Simulation summary

With r2SCAN+rVV10, we obtain for orthorhombic PbGdCuSe3 (lead gadolinium copper selenide) (space group Cmcm, #63) an electron effective mass m* of 0.77 m0.
Calculations on CaPtF5 (space group C2/c) with r2SCAN yield an electron effective mass m* of 1.70 m0.
Calculations on cubic CaRh2O4 (calcium rhodium oxide) (space group Fd-3m, #227) with r2SCAN yield an electron effective mass m* of 1.10 m0.
With r2SCAN, we obtain for Li4CdO3 (space group R-3m) an electron effective mass m* of 0.64 m0.
With r2SCAN, we obtain for rock-salt yttrium(III) nitride an electron effective mass m* of 0.23 m0.
With r2SCAN+rVV10, we obtain for orthorhombic C7H6BrNO (space group P212121, #19) an electron effective mass m* of 8.70 m0.
Calculations on hexagonal Na5CuAs2 (sodium copper arsenide) (space group P63/mmc, #194) with r2SCAN yield an electron effective mass m* of 0.21 m0.
Calculations on triclinic K2CrMoN4 (potassium chromium molybdenum nitride) (space group P1, #1) with r2SCAN yield an electron effective mass m* of 0.92 m0.
With r2SCAN+U, we obtain for tetragonal Na2SrCoO4 (sodium strontium cobalt oxide) (space group I-4, #82) an electron effective mass m* of 29.00 m0.
With r2SCAN+rVV10, we obtain for orthorhombic AsPSe3 (space group Ima2, #46) an electron effective mass m* of 1.10 m0.
With r2SCAN+rVV10, we obtain for MgCdSe2 (space group Pmc21) an electron effective mass m* of 0.18 m0.
With r2SCAN, we obtain for monoclinic K2SeS2O6 (space group P21/c, #14) an electron effective mass m* of 12.00 m0.